Crystal  Space group  System  Method  Remark  Result
HfZrO4  Pc  F on O's site next to La on Zr's site, polar orthorhombic phase, Hf and Zr in alternate (001) planes, charge -1, spin 1/2, on the O site with 1 Hf and 2 Zr at a mean 2.11 Å, about C1 symmetry, nucleus: Zr with 6 O at 2.11 to 2.42 Å and 1 F at 2.17 Å, with the most spin  r2SCAN on HSE06 geometries  not checked against measurements; this charge is never the stable one  quadrupolar coupling constant of ⁹¹Zr 20.5 MHz
monoclinic O₂Zr  P2₁/c, no. 14  Li at the Zr position (Li_Zr), charge -2, spin 1/2, about C1 symmetry, nucleus: Zr with 7 O at 2.03 to 2.25 Å, 2.17 Å from the atom with the most spin  DD-PBE0 on HSE06 geometries  this charge is never the stable one; the sign means little, as η is near 1  quadrupolar coupling constant of ⁹¹Zr 12.6 MHz
zircon-type O₄SiZr  -  N at the O position complexed with N at the O position (N_O–N_O), charge -1, spin 1/2, about C1 symmetry, nucleus: Zr with 2 N at 2.04 to 2.26 Å and 6 O at 2.17 to 2.38 Å, 2.26 Å from the atom with the most spin  DD-PBE0 on HSE06 geometries  this charge is never the stable one  quadrupolar coupling constant of ⁹¹Zr -43.3 MHz; spin-up minus spin-down electron count in the atom's Voronoi cell -0.023 electrons